Relaxed structures from a DFT study of P on Si's site near the interface of SiO2 on Si3N4

They can include metastable forms and reference structures, such as a clean host or a free molecule. Learned potentials proposed many of the starting structures, and made any amorphous part.

A periodic cell (H22N162O150PSi193, charge -1), relaxed in HSE06:
528
Lattice="11.3 11.3 0 -11.3 11.3 0 0.0291 0.0511 25.4063" pbc="T T T"
O -4.971 10.142 0.134
Si -4.423 8.618 0.242
O 6.33 10.208 0.187
N 1.866 6.519 0.296
Si 6.901 8.692 0.286
Si -8.078 9.731 0.291
Si 3.205 9.776 0.324
O -0.825 10.598 0.341
O -2.297 5.909 0.355
N -0.57 7.874 0.428
O 10.49 10.607 0.355
O -2.285 17.211 0.367
N 1.797 17.772 0.352
N -0.568 19.177 0.445
Si -1.805 2.175 0.722
Si -1.665 13.565 0.703
Si 1.072 2.134 0.848
N -7.091 8.368 0.805
O 5.02 17.207 0.784
O 5.057 6.056 0.866
N 4.214 8.46 0.855
N 1.667 9.298 0.874
N 1.693 20.559 0.87
O -0.217 14.264 0.954
O -0.434 2.86 1.112
Si 3.42 3.847 1.132
N -7.502 11.138 1.056
N 3.758 11.185 1.116
Si 1.149 13.337 1.074
Si -5.199 16.148 1.075
Si 6.149 16.076 1.084
Si -5.779 10.918 1.264
Si 5.486 10.936 1.321
N 8.18 14.344 1.328
N -2.998 14.418 1.275
Si 3.478 15.146 1.344
Si -1.28 6.616 1.395
O -8.701 13.786 1.424
Si -1.287 17.931 1.415
N -5.044 12.366 1.569
N -6.253 14.849 1.615
N 6.217 12.359 1.684
O 2.546 13.86 1.694
N -4.664 7.967 1.831
N -2.049 12.194 1.845
N 5.08 14.828 1.753
Si 1.549 6.12 1.897
N 6.649 8.038 1.873
Si -0.695 11.139 1.897
Si 10.653 11.186 1.897
N 9.179 12.096 1.876
N -0.078 5.518 1.963
N -0.095 16.822 2.009
Si 1.524 17.449 1.976
Si -3.548 12.925 2.056
N 0.694 0.955 2.175
N 0.664 12.197 2.227
Si 7.727 12.859 2.172
N 2.711 4.928 2.253
N -4.181 5.28 2.433
Si -6.256 8.437 2.37
Si 5.044 8.469 2.411
N 2.71 16.277 2.351
N -4.196 16.608 2.423
Si 1.297 9.195 2.568
Si -5.825 13.507 2.636
Si 1.311 20.515 2.563
Si -3.286 3.876 2.824
N -6.085 10.079 2.788
N 5.187 10.101 2.848
Si -7.547 11.046 2.844
Si 5.488 13.483 2.771
Si -3.28 15.216 2.781
Si -3.896 6.918 2.947
N -2.141 7.103 2.89
H -1.035 9.055 2.934
N -0.326 9.776 2.858
Si 3.732 11.049 2.906
N -2.148 18.413 2.904
H -1.014 20.405 2.94
N -0.289 21.109 2.859
N 1.488 7.54 3.038
Si -3.905 18.245 2.956
N 1.475 18.859 3.081
Si -0.304 4.596 3.399
N -4.271 13.886 3.37
H 3.625 6.924 3.468
N -8.898 10.193 3.496
N 2.362 10.195 3.518
N 7.038 13.854 3.491
Si -0.33 15.927 3.454
H 3.605 18.242 3.471
N -7.008 12.599 3.574
N 0.908 3.431 3.702
N -1.804 3.846 3.723
N -6.888 7.505 3.685
N 4.408 7.515 3.7
N 4.266 12.591 3.662
N 0.864 14.734 3.75
N -1.824 15.158 3.724
Si 0.728 1.698 3.751
Si 2.413 4.237 3.778
Si 0.693 13.004 3.837
Si 2.368 15.55 3.859
H -1.553 1.852 4.055
H -1.599 13.143 4.08
N -0.806 1.302 4.444
Si -1.63 6.7 4.521
N -0.849 12.587 4.456
Si -1.647 18.021 4.535
N -0.124 5.98 4.612
N -4.469 7.37 4.576
N 6.828 7.384 4.589
N -0.142 17.302 4.646
N 2.448 5.668 4.668
Si 1.355 6.902 4.676
N 2.409 16.979 4.738
Si 1.338 18.23 4.722
N -9.335 12.45 4.882
N 1.931 12.446 4.925
N 3.453 3.529 4.951
N 3.406 14.832 5.015
N -2.85 5.545 5.11
Si -9.401 10.732 5.075
Si 1.876 10.717 5.101
Si -7.773 13.166 5.064
Si 3.492 13.17 5.128
N -2.86 16.857 5.124
Si -6.053 7.207 5.15
Si 5.245 7.209 5.159
H -3.914 13.774 5.188
H 7.425 13.777 5.206
Si -2.245 4.012 5.443
Si -2.28 15.314 5.44
N 0.312 10.407 5.678
N 0.335 21.716 5.667
N -2.026 7.769 5.836
Si -1.024 11.606 5.781
Si 10.298 11.621 5.762
N -2.035 19.08 5.85
Si 3.311 4.982 5.915
Si -3.505 6.838 5.911
N -3.255 14.007 5.94
Si -3.514 18.15 5.926
N 4.867 5.668 6.013
N 8.077 14.016 5.967
Si 3.302 16.299 5.964
N 4.866 16.965 6.015
N 1.867 7.678 6.179
N -8.23 10.143 6.227
N 3.058 10.14 6.241
N 1.855 19.001 6.215
H -0.402 4.962 6.341
N -2.383 10.675 6.272
N 8.93 10.69 6.265
H -0.448 16.27 6.339
H -5.747 10.668 6.417
H 5.541 10.675 6.422
N -1.1 4.292 6.641
N -6.236 8.27 6.55
N 5.062 8.279 6.552
N -1.121 15.571 6.631
N -7.119 12.836 6.657
N 4.16 12.833 6.697
Si -7.946 8.528 6.789
Si 3.35 8.516 6.778
Si -2.006 9.075 6.881
Si -2.004 20.393 6.883
Si -7.023 11.134 6.952
Si 4.267 11.129 6.971
N -0.567 0.849 7.314
N 2.279 5.156 7.334
N -0.577 12.147 7.321
N -4.294 6.549 7.386
Si 0.345 10.635 7.382
N 2.28 16.475 7.379
Si -5.513 16.572 7.423
Si 5.794 16.57 7.421
N -4.303 17.857 7.399
Si 0.358 21.939 7.367
Si -3.836 13.785 7.535
Si 7.474 13.794 7.547
N -5.237 14.844 7.643
N 6.063 14.841 7.649
Si 1.832 6.78 7.709
N -3.605 9.153 7.731
N 7.69 9.168 7.726
Si -3.323 10.886 7.741
Si 7.982 10.901 7.733
Si 1.832 18.099 7.741
Si -4.972 8.128 7.839
Si 6.323 8.141 7.841
N -0.546 9.278 7.95
N -4.504 12.164 7.908
N 6.795 12.173 7.913
N -0.541 20.588 7.946
N -9.666 11.506 8.135
N 1.624 11.503 8.143
Si -6.623 13.841 8.064
Si 4.677 13.847 8.087
Si -1.038 3.793 8.233
Si -1.045 15.087 8.228
N 0.593 3.153 8.275
N 3.161 7.682 8.308
N 0.59 14.453 8.271
N 3.169 18.996 8.323
Si 0.536 1.49 8.403
Si 0.53 12.791 8.409
N -2.367 2.719 8.508
N -2.376 14.011 8.493
Si 1.966 4.063 8.607
Si 1.958 15.365 8.629
N -7.086 10.845 8.684
N 4.211 10.842 8.699
N 4.899 5.541 8.842
N 4.908 16.843 8.841
N 0.59 6.943 8.92
N -8.029 14.385 8.866
N 3.269 14.393 8.885
N 0.588 18.257 8.943
N -2.428 11.157 9.182
N 8.875 11.163 9.178
Si -5.639 11.668 9.221
Si 5.662 11.669 9.227
Si 0.245 8.593 9.288
Si 0.24 19.91 9.294
Si 4.295 7.016 9.426
Si -8.704 10.969 9.421
Si 2.591 10.965 9.428
Si 4.302 18.316 9.431
N -5.676 8.142 9.457
N 5.614 8.149 9.454
N -1.074 4.863 9.577
Si -1.895 12.755 9.57
Si 9.415 12.756 9.572
N -1.074 16.156 9.571
H -6.026 16.285 9.6
H 5.281 16.286 9.599
N -6.205 13.156 9.692
N 5.091 13.155 9.707
N 1.695 9.54 9.859
N 1.693 20.85 9.86
N -0.207 1.26 9.965
N -0.216 12.564 9.967
H -1.906 4.803 10.142
N 1.722 4.837 10.142
H -1.942 16.172 10.085
Si 0.256 5.739 10.185
N 1.705 16.129 10.163
Si 0.246 17.042 10.193
N -4.837 10.649 10.291
N 6.467 10.649 10.293
Si -7.733 13.595 10.398
Si 3.562 13.593 10.412
Si -3.252 11.178 10.671
Si 8.053 11.18 10.667
N -8.887 12.292 10.659
N 2.405 12.291 10.664
Si -5.423 9.134 10.833
Si 5.871 9.137 10.833
N -0.39 8.67 10.881
N -0.392 19.985 10.889
N 3.869 6.492 11.024
H -2.499 7.03 11.037
N -2.859 12.874 10.97
N 8.449 12.874 10.971
N 3.868 17.787 11.025
H -2.495 18.342 11.029
Si 2.934 5.021 11.334
Si 2.927 16.32 11.343
Si 0.658 0.855 11.362
Si 0.649 12.154 11.364
Si 1.175 9.204 11.454
Si 1.179 20.51 11.456
N -7.631 14.772 11.7
N 3.664 14.772 11.71
N -0.124 6.246 11.828
Si -1.322 7.529 11.76
N -0.13 17.553 11.833
Si -1.323 18.839 11.762
O -4.242 8.743 11.915
O 7.053 8.741 11.911
N -6.817 9.161 11.906
N 4.479 9.163 11.909
N -2.592 10.758 12.227
N 8.707 10.755 12.224
Si -7.529 7.63 12.308
Si 3.769 7.631 12.31
N -10.341 10.674 12.268
N 0.947 10.669 12.265
N 2.043 8.011 12.394
N 2.045 19.313 12.391
Si -2.218 12.47 12.481
Si 9.088 12.467 12.481
N -0.506 1.586 12.591
N -0.513 12.888 12.591
O 2.239 5.412 12.765
O 2.236 16.719 12.773
Si 1.159 6.611 12.923
O -5.704 16.028 12.946
O 5.602 16.029 12.941
Si 1.157 17.918 12.925
Si -3.851 9.931 12.999
Si 7.443 9.933 12.99
N -5.201 11.053 13.027
N 6.092 11.055 13.026
Si -6.784 14.823 13.25
N -1.69 8.16 13.312
Si -6.674 10.231 13.303
Si 4.619 10.23 13.307
Si 4.52 14.828 13.253
N -1.694 19.456 13.317
H -1.116 8.971 13.513
O -8.017 11.117 13.501
O 3.268 11.105 13.51
H -1.127 20.271 13.522
O -5.898 13.529 13.583
O 5.402 13.532 13.588
N -6.637 7.047 13.748
O -3.262 12.942 13.658
O 8.037 12.94 13.653
N 4.656 7.048 13.752
Si -9.576 10.745 13.784
Si 1.706 10.737 13.784
Si -5.287 5.956 13.914
O -3.84 6.747 13.89
Si -4.789 12.44 13.944
Si 6.51 12.44 13.942
Si -5.299 17.252 13.924
O -3.851 18.04 13.898
Si 0.117 1.869 14.134
Si 0.112 13.174 14.132
O 1.154 3.094 14.238
O 1.161 14.391 14.212
O 0.841 6.879 14.504
Si -2.882 7.935 14.519
O 0.844 18.192 14.505
Si -2.894 19.232 14.517
O 3.584 3.712 14.609
N 7.572 9.437 14.64
O -10.337 11.874 14.61
O 0.944 11.87 14.608
O 3.587 15.023 14.611
N -3.726 9.436 14.653
O 1.504 9.423 14.67
O 1.537 20.729 14.671
N -6.444 9.54 14.888
N 4.857 9.54 14.892
O -1.065 2.09 15.19
Si -6.773 7.913 15.237
Si 4.52 7.914 15.242
O -1.057 13.421 15.197
O -5.093 5.16 15.323
O -5.118 16.456 15.335
Si 2.238 3.286 15.441
Si 2.233 14.593 15.424
Si 1.53 8.019 15.451
O -4.901 11.829 15.458
O 6.401 11.828 15.456
Si 1.543 19.326 15.451
Si -5.018 10.193 15.632
Si 6.292 10.191 15.621
O 3.049 7.631 15.82
O 3.06 18.924 15.824
O -2.167 7.742 15.954
O -2.198 19.051 15.96
O -5.655 7.397 16.323
O 5.621 7.388 16.338
O -8.877 13.179 16.279
O 2.405 13.181 16.255
O 1.548 4.371 16.481
O 1.534 15.68 16.457
Si -4.955 5.969 16.712
Si -4.983 17.257 16.729
Si -1.06 1.965 16.792
Si -1.062 13.277 16.799
O -0.803 17.096 16.838
O -0.762 5.809 16.89
O 0.831 8.24 16.88
O 0.833 19.552 16.874
Si -1.986 6.794 17.25
O -5.188 9.986 17.245
O 6.161 9.969 17.233
O 8.756 12.828 17.177
O -2.556 12.867 17.178
Si -2.012 18.087 17.241
O 0.095 0.962 17.285
O -3.463 6.102 17.333
O 0.081 12.253 17.279
O -3.487 17.394 17.339
Si 0.227 4.649 17.428
Si -9.601 12.201 17.409
Si 1.688 12.191 17.381
Si 0.211 15.968 17.398
O -0.732 3.366 17.479
O -9.324 10.579 17.513
O 1.973 10.572 17.49
O -0.708 14.662 17.508
O 5.487 16.426 17.746
O -5.835 16.412 17.77
Si 1.236 9.241 18.106
Si 1.224 20.549 18.107
O 4.687 14.095 18.386
O -6.642 14.109 18.525
Si -5.481 10.782 18.638
Si 5.839 10.769 18.613
Si -3.337 13.097 18.563
Si 7.98 13.081 18.56
O 7.283 14.544 18.59
O -4.039 14.555 18.624
O -1.644 7.526 18.667
O -0.187 9.689 18.742
O -4.468 12.003 18.702
O 6.839 11.999 18.713
O 2.268 12.866 18.736
Si 5.811 15.207 18.74
O -1.65 18.81 18.657
O -0.203 20.982 18.743
O -6.926 11.48 18.844
O 4.386 11.465 18.752
O -9.051 12.875 18.776
Si -5.506 15.226 18.805
O 0.619 4.985 18.941
O 0.584 16.38 18.898
Si 3.832 12.94 19.136
O 2.117 8.382 19.19
Si -7.505 12.946 19.25
O 2.101 19.686 19.188
Si -1.311 8.854 19.559
Si -1.328 20.139 19.553
O -2.262 12.802 19.72
O 9.052 12.795 19.723
O -2.726 9.588 19.782
O 8.556 9.576 19.771
O -5.251 9.832 19.936
O 6.034 9.833 19.924
O 5.748 15.92 20.178
O -5.536 15.964 20.23
O 3.837 17.849 20.209
O 3.808 6.525 20.301
Si 2.49 7.466 20.505
Si 0.735 16.261 20.5
Si 2.507 18.758 20.476
Si 0.733 4.955 20.553
O 3.92 13.4 20.679
O 1.841 15.104 20.723
O -7.472 13.362 20.805
O 1.836 3.829 20.885
O 1.267 6.459 20.905
Si -3.92 9.835 20.865
Si 7.365 9.839 20.855
O 1.312 17.731 20.914
O -0.687 8.764 21.064
Si 4.842 16.904 21.085
O -0.715 20.035 21.062
Si 4.832 5.592 21.172
O -0.664 4.552 21.32
Si -2.337 12.293 21.254
Si 8.964 12.283 21.257
O -0.648 15.839 21.287
O -3.634 11.319 21.505
O 7.656 11.322 21.491
Si 3.13 14.534 21.514
O 10.227 11.345 21.616
O -1.061 11.376 21.606
Si 3.09 3.21 21.69
O 2.852 8.484 21.721
O 2.877 19.74 21.715
O -5.506 6.529 21.976
O -4.017 8.69 22.006
O 7.257 8.71 22.004
O -2.343 13.709 22.042
O 8.95 13.697 22.046
O 3.997 15.829 21.959
O 4.041 4.477 22.05
O 5.775 6.539 22.054
Si -0.454 9.979 22.146
Si -0.467 21.245 22.15
O 1.117 21.541 22.344
O 1.12 10.306 22.364
Si -1.24 3.516 22.475
Si -1.268 14.858 22.468
O 2.648 13.756 22.818
O 0.023 2.625 22.887
Si -4.477 7.382 22.877
Si 6.808 7.428 22.916
Si -9.115 9.193 22.96
Si 2.185 9.246 22.972
O -8.672 13.729 23.002
O -0.024 13.998 23.012
O -3.207 6.446 23.262
O -3.204 17.813 23.289
O -1.174 9.496 23.503
O -1.155 20.762 23.52
O -1.941 4.298 23.712
Si 1.402 14.246 23.691
O -1.99 15.644 23.686
O 1.46 15.923 23.75
O 1.244 8.212 23.788
O 1.276 19.435 23.79
Si 1.276 2.451 23.877
O 3.733 6.763 24.043
O -8.072 9.808 24.044
O 3.683 17.838 24.017
O 3.21 9.872 24.075
Si -2.952 5.338 24.435
P 2.543 5.661 24.359
N -5.174 7.773 24.391
N 6.156 7.859 24.436
Si -2.976 16.686 24.443
Si 2.544 16.805 24.593
H -1.742 13.121 24.74
H 9.4 13.066 24.745
O 1.143 1.187 24.901
O 1.496 13.196 24.92
O 1.267 3.544 25.039
O -4.364 4.744 25.015
O -4.394 16.11 25.017
O 3.505 4.565 25.061
Si -6.58 7.156 25.141
Si -1.338 9.273 25.092
Si -1.32 20.597 25.119
Si 4.751 7.266 25.201
O 3.347 15.534 25.199
O -2.85 8.864 25.345
Si 1.085 8.014 25.377
O 8.468 8.915 25.391
Si 1.081 19.291 25.385
